Calculated properties

formula, system, functional, remark, "core-level W 4f7/2 binding energy (from the Fermi level, calibrated to one measured line) [eV]", core-level W 4f7/2 binding-energy shift (relative to the substrate's own line) [eV]
bare W(110), "surface W atom (bonded to H and 10 W, and to Si of the adsorbate; level with the adsorbate-free surface's top heavy atom; one of 3 alike) beside the adsorbed product of the step SiH3* → SiH2* + H* (earlier: SiH4 dissociates at its bond to H), coverage 0.88 per nm²", RPBE ΔSCF on r2SCAN+rVV10 geometries, "its lab check passed, but had no case like this; the product may have lower forms", 31.17, -0.22